DFT results

crystal; symmetry; case; functional; result
ZnGa2As2; P3; -; r2SCAN+rVV10; ΔHf -0.30 eV atom⁻¹
murdochite-type PbCu6O8; -; -; r2SCAN+U+rVV10; magnetic moment per atom 0.00 μB/atom
Ti2CN4; P3; -; r2SCAN+rVV10; volume 12.3 Å³/atom
InGe2; C2/m; -; r2SCAN meta-GGA; "mass density 5.66 g/cm3; E_coh per atom 3.36 eV atom⁻¹; DOS at EF 0.23 per eV per atom"
Hf4PtSi5; P-1; -; r2SCAN meta-GGA; magnetic moment per atom 0.00 μB/atom
Cr3Co7Ga6; R-3m; -; r2SCAN meta-GGA; volume 11.7 Å³/atom
Mn2VS4; P-1; -; r2SCAN meta-GGA; volume 17.7 Å³/atom
Ga2NbO5; Cc; -; r2SCAN meta-GGA; magnetic moment per atom 0.00 μB/atom
Nb2O4(SeO3); P-1; spin-unpolarized; r2SCAN+rVV10; calculated E_gap 3.15 eV
LuIrO4; P21/c; -; r2SCAN meta-GGA; "μ_0M_s 0.00 T; magnetic energy difference ΔE = E_other − EFM (lowest-energy other order) -43 meV per magnetic atom"
LaCr3As3; C2/c; -; r2SCAN+rVV10; ΔHf -0.66 eV atom⁻¹
MoB2O6; C2; -; r2SCAN meta-GGA; volume 12.4 Å³/atom
Rb2SCl4; I4/mmm; (312) surface; r2SCAN+rVV10; surface energy 0.21 J/m2
Zr6Nb3C2N7; R-3m; -; r2SCAN meta-GGA; "mass density 7.46 g/cm3; decomposition energy ΔEd (compound minus competing phases) 22 meV/atom; E_coh per atom 7.25 eV atom⁻¹; DOS at EF 0.24 per eV per atom"
grattarolaite (Fe3O3(PO4)); -; -; r2SCAN+U; "maximum spin polarization of the current over all directions 0.00 %; largest altermagnetic band splitting 0.00 eV; average altermagnetic spin splitting 0.000 eV"
CaBi2TeSe3; R3m; -; r2SCAN+rVV10; ΔHf -0.92 eV atom⁻¹